Computed values

Calculations on neutral Vac_Ir in orthorhombic Zr3IrN (zirconium iridium nitride) (Cmcm) (supercell of 30 atoms) with PBEsol yield a mean density of states in a window of roughly ±0.4 eV centred on EF of 0.681 states/eV per atom. Calculations on neutral Ag_Pb in tetragonal Cs2AgPbCl6 (cesium silver lead chloride) (I4/m) (supercell of 40 atoms) with PBEsol yield a mean density of states in a window of roughly ±0.4 eV centred on EF of 0.218 states/eV per atom. With r2SCAN, we obtain for rhombohedral intermetallic Co3CuAl3 (R3m) a mean density of states in a window of roughly ±0.4 eV centred on EF of 0.578 states/eV per atom, a degree of spin polarisation around EF of -44.82 % and a largest local magnetic moment (spin contribution) of 1.936 μ_B. With HSE06, we obtain for Hf substituting for Ca (3-fold site) in Ca5Au2 (P-1) (1 in 20) a mean density of states in a window of roughly ±0.4 eV centred on EF of 0.684 states/eV per atom. With BEEF-vdW, we obtain for cubic intermetallic ScFe4Ga (F-43m) a mean density of states in a window of roughly ±0.4 eV centred on EF of 0.904 states/eV per atom, a degree of spin polarisation around EF of -26.66 % and a largest local magnetic moment (spin contribution) of 1.933 μ_B. Calculations on neutral Vac_B (3-fold site) in orthorhombic MoMn2B4 (molybdenum manganese boride) (Immm) (supercell of 35 atoms) with r2SCAN yield a mean density of states in a window of roughly ±0.4 eV centred on EF of 0.299 states/eV per atom, a degree of spin polarisation around EF of -16.16 %, a net spin magnetization integrated over the cell of 22.7 μ_B and a largest local magnetic moment (spin contribution) of 2.544 μ_B. Calculations on neutral Si_N (site 1 of 2) in hexagonal Hf4SiN3 (P63/mmc) (supercell of 64 atoms) with PBEsol yield a mean density of states in a window of roughly ±0.4 eV centred on EF of 0.330 states/eV per atom. Calculations on CaY3Zr2N6 (C2/m) with MS-PBEl yield a mean density of states in a window of roughly ±0.4 eV centred on EF of 0.142 states/eV per atom. Calculations on Y_Ta (site 1 of 2) in trigonal Ta2WMoS8 (tantalum tungsten molybdenum sulfide) (P3m1) (site fraction 1/6) with rVV10 yield a mean density of states in a window of roughly ±0.4 eV centred on EF of 0.301 states/eV per atom. Calculations on W_V (site 1 of 2) in rhombohedral TaNbV2O6 (tantalum niobium vanadium oxide) (R3) (site fraction 1/8) with r2SCAN yield a mean density of states in a window of roughly ±0.4 eV centred on EF of 0.295 states/eV per atom, a degree of spin polarisation around EF of -10.16 %, a net spin magnetization integrated over the cell of 15 μ_B and a largest local magnetic moment (spin contribution) of 2.166 μ_B. With LDA, we obtain for Hf2TiSSe5 (P1) a mean density of states in a window of roughly ±0.4 eV centred on EF of 0.205 states/eV per atom. With HSE06, we obtain for a neutral Ni vacancy (11-fold site) in Sc2Ni3Sn2 (R3m) (28-atom cell) a mean density of states in a window of roughly ±0.4 eV centred on EF of 0.483 states/eV per atom. With LDA, we obtain for neutral Al_Nb (site 1 of 2) in hexagonal AlNb4C2P (P-6m2) (supercell of 32 atoms) a mean density of states in a window of roughly ±0.4 eV centred on EF of 0.393 states/eV per atom. Calculations on Sn_In in tetragonal intermetallic MnRh2In (P4/mmm) (-1% (001) epitaxial strain, dopant fraction 1/8) with BEEF-vdW yield a mean density of states in a window of roughly ±0.4 eV centred on EF of 0.560 states/eV per atom, a degree of spin polarisation around EF of 60.57 %, a net spin magnetization integrated over the cell of 35.46 μ_B and a largest local magnetic moment (spin contribution) of 3.658 μ_B. With LDA, we obtain for a neutral Hf-on-Mn antisite in Hf2Mn3Ga (R-3m) (24-atom cell) a mean density of states in a window of roughly ±0.4 eV centred on EF of 1.007 states/eV per atom. Calculations on monoclinic NiPtBi2O8 (nickel platinum bismuth oxide) (P2/m) with TM yield a mean density of states in a window of roughly ±0.4 eV centred on EF of 0.210 states/eV per atom, a degree of spin polarisation around EF of 2.77 % and a largest local magnetic moment (spin contribution) of 1.409 μ_B. With LDA (VWN), we obtain for Pd substituting for Sn in L12 Pt3Sn (Pm-3m) (1 in 8) a mean density of states in a window of roughly ±0.4 eV centred on EF of 0.630 states/eV per atom. With r2SCAN, we obtain for tetragonal intermetallic TaTiW2Mo2 (I4/mmm) a mean density of states in a window of roughly ±0.4 eV centred on EF of 0.782 states/eV per atom, a Voigt–Reuss–Hill shear modulus of 73.95 GPa, a Young's modulus (Voigt–Reuss–Hill average) of 201.7 GPa, a ΔH_mix relative to TaW3Mo2 (P4/mmm) and TaTi3Mo2 (P4/mmm) of -36.66 meV per atom, a Poisson's ratio νH in the Hill approximation of 0.364 and a speed of sound (longitudinal, polycrystalline) of 5.032 km/s. Calculations on P_Cu in orthorhombic Cu2GeSe3 (Imm2) (site fraction 1/10) with PBEsol (remark: doubtful: it relaxed to a cell whose proportions differ from the given one's by over 8%) yield a mean density of states in a window of roughly ±0.4 eV centred on EF of 0.207 states/eV per atom. With HSE06+D3(BJ), we obtain for monoclinic Hf2ZrVS8 (hafnium zirconium vanadium sulfide) (P2/m) a mean density of states in a window of roughly ±0.4 eV centred on EF of 0.024 states/eV per atom, a degree of spin polarisation around EF of 59.77 % and a largest local magnetic moment (spin contribution) of 1.101 μ_B. With vdW-DF2, we obtain for orthorhombic intermetallic Sr2PdCu3Sn4 (C222) a mean density of states in a window of roughly ±0.4 eV centred on EF of 0.449 states/eV per atom. Calculations on a neutral N vacancy (next to 2 Ca, 3 Hf and 1 Sc) in CaScHf2N4 (Imma) (32-atom cell) with BEEF-vdW yield a mean density of states in a window of roughly ±0.4 eV centred on EF of 0.197 states/eV per atom. Calculations on CsCl-type RhSm with HSE06 yield a mean density of states in a window of roughly ±0.4 eV centred on EF of 1.590 states/eV per atom, a degree of spin polarisation around EF of 80.20 % and a largest local magnetic moment (spin contribution) of 5.771 μ_B. Calculations on Ga_Al (13-fold site) in tetragonal intermetallic TiFe2Al5 (I4/mmm) (site fraction 1/20) with r2SCAN (remark: doubtful: the cells may differ in a second way, such as a distortion that only some of them made, so their differences needn't come from the stated change) yield a mean density of states in a window of roughly ±0.4 eV centred on EF of 0.477 states/eV per atom, a degree of spin polarisation around EF of -42.56 %, a net spin magnetization integrated over the cell of 17.17 μ_B and a largest local magnetic moment (spin contribution) of 2.507 μ_B.